Computed values

[DFT-r2SCAN] diamond-cubic Ge (Fd-3m), Al-vacancy complex (Al_Ge–V_Ge), at the experimental lattice parameters, charge state -3: ⟨q_Bader⟩ over 6 Ge atoms at 2.7 Å from the defect centre = -0.24 e, ⟨q_Bader⟩ over 5 Ge atoms at 4.2 Å from the defect centre = -0.04 e, ⟨q_Bader⟩ over 6 Ge atoms at 4.8 Å from the defect centre = 0.00 e
[r2SCAN on r2SCAN+rVV10 geometries] bare α-Al2O3(0001), Ge atom (in Cl3Ge; bonded to 3 Cl, and to O of the surface) of reacted GeCl4 (split into Cl3Ge (on Al and O) and Cl (on Al)), coverage 0.73 per nm² (remark: other products may be lower; less sure, as electrons probably drifted into a level that the hole pulls down): atoms-in-molecules (AIM) charge on Ge with the core vacancy present and its charge counted = 2.12 e, gain in QTAIM electron population of the adsorbate due to the core hole (exaggerates the charge transfer) = 0.31
[DFT-r2SCAN] zincblende Si0.5Ge0.5, Ta replacing Si (Ta_Si), an ordered alloy, charge +1, atom: Ge with 3 Si at 2.46 to 3.11 Å, 1 Ta at 2.64 Å and 1 Ge at 2.75 Å, 1.7 Å from the defect (remark: leaves out electrons in basins with no nucleus): QTAIM atomic charge of Ge in the ground state = -0.12 e, Δq_Bader(Ge) relative to the pristine bulk = 0.23 e
[DFT-r2SCAN] rutile GeO2 (P42/mnm), oxygen divacancy (V_O–V_O), charge 0, atom: Ge with 4 O at 1.86 to 1.98 Å, 1.7 Å from the defect (remark: the vacancy's electrons may be shared out unevenly): QTAIM atomic charge of Ge in the ground state = 1.55 e, Δq_Bader(Ge) relative to the pristine bulk = -1.03 e
[DFT-r2SCAN] Si (Fd-3m), cleavage through a sheet of Ge on Si sites in the (100) plane, 1.69 Ge per nm² or 1 per 4 primitive cells of the plane, neutral cell, cut between atomic planes 1.36 Å apart, with Ge on the relaxed surface after cleaving: Bader charge on Ge = -0.02 e, minimum Ge-Si distance = 2.453 angstrom, height h_Ge above the highest host surface atom = 0.20 angstrom